Simulation summary

CsNpSe$_2$ [P6$_3$/mmc] | r2SCAN+rVV10 | theoretical electronic band gap: 0.58 eV
CuNiP2O7 [P-1] | r2SCAN+U | theoretical electronic band gap: 2.31 eV
C$_{11}$H$_{13}$N$_5$O$_5$ [P1] | DFT-HSE06 | theoretical electronic band gap: 4.05 eV
NpSeBr [Pmmn] | DFT-HSE06 | theoretical electronic band gap: 2.38 eV
Cu3VTeS3 [R3m] | DFT-HSE06 | theoretical electronic band gap: 1.64 eV
SrLa$_2$Se$_3$ [Immm] | DFT-HSE06 | theoretical electronic band gap: 0.00 eV
YFeW$_2$O$_8$ [P$\bar{1}$] | DFT-HSE06 | theoretical electronic band gap: 0.84 eV
YCrIrO$_6$ [P$\bar{3}$1c] | DFT-HSE06 | theoretical electronic band gap: 1.35 eV